First-principles data

Crystal, Space group, System, Theory, Remark, Result
trigonal Ti2VSnSe8, P3m1, -, r2SCAN+rVV10, -, magnetic moment 0.09 μB per atom
tetragonal AgInGa5, P4/mmm, -, HSEsol+SOC, -, calculated Eg 0.00 eV
monoclinic TiV2SnS8, P2/m, -, rVV10, -, electronic DOS in a window of about ±0.4 eV centered on the Fermi energy 0.542 states/eV per atom; spin polarization near EF 62.65 %; GH 24.12 GPa; VRH Young's modulus 60.86 GPa; largest local spin magnetic moment μ_spin 1.050 Bohr magnetons; polycrystalline Poisson's ratio ν (Hill average) 0.262
NbZrPt2S8, C2/m, -, HSE, -, calculated Eg 0.00 eV
Mo3Nb7, C2/m, -, r²SCAN, -, "⟨dNN⟩ (Mo site, 8-fold coordination) 2.804 Å"
tetragonal ordered BeS0.5Se0.5, I-42d, -, HSE, -, V/N 15.6 Å^3/atom
tetragonal Ti5Ru3, P4/mmm, "(100) in-plane biaxial strain of +2.4%, no out-of-plane cell relaxation", PET-OMat-S (machine-learned potential), -, "E(ε) − E(0) 20.54 meV/atom; average in-plane normal stress (+ tensile, − compressive) 8.610 GPa"
hexagonal Mn2C, P6_3/mmc, at the lattice parameters of Mn2N, DFT-LDA, -, electronic DOS in a window of about ±0.2 eV centered on the Fermi energy 0.510 states/eV per atom
orthorhombic PdPt5Ge3, Amm2, -, MACE-MPA-0 (machine-learned potential), -, heat of formation -0.40 eV per atom
orthorhombic Hf3GeO, Cmcm, -, r²SCAN, -, calculated Eg 0.00 eV
tetragonal Zr4Co3NiSi4, I-42m, "(001) in-plane biaxial strain of +1.5%, no out-of-plane cell relaxation", GGA-PBEsol, doubtful: the smearing may have much effect on the result, magnetic moment 0.22 μB per atom
AgF2H, R-3m, +2% biaxial strain in the (0001) plane, GGA-PBEsol, doubtful; without LO-TO splitting, highest optical phonon frequency at Γ 1566 cm-1
monoclinic Sr2BiSbO4BrCl, Pm, at a pressure of 8 GPa, r²SCAN, -, hole effective mass mh* harmonically averaged over directions 1.190 mₑ
PbZnSe2, I-42d, -, GGA-PBEsol, doubtful: the cell is unstable against strain in DFT, elastic stiffness constant C11 106.1 GPa; elastic stiffness constant C12 60.50 GPa; elastic stiffness constant C13 35.15 GPa; elastic stiffness constant C33 25.28 GPa; elastic stiffness constant C44 7.66 GPa
orthorhombic Cd2Mg3S3Se2, Imm2, "(010) biaxial strain, ε = +0.8%", r²SCAN, -, cell parameter a 4.177 Å; unit cell dimension b 4.127 Å; cell length c 29.28 Å; volumetric mass density 3.631 g/cc; mean nearest-neighbour (NN) spacing 2.507 Å; shortest Cd–X distance (X in the first shell) 2.562 Å
orthorhombic Li2GaAlO4, Pmn2_1, -, PET-OMat-S (machine-learned potential), without LO-TO splitting, highest optical phonon frequency at Γ 740 cm-1